{"compound": "Ir7Zr", "space_group": "Fm-3m, cubic", "system": "+2% uniaxial deformation along [110]", "method": "rMS-RPBEl", "density of states within about 0.2 eV of the Fermi level [states/eV per atom]": 0.746}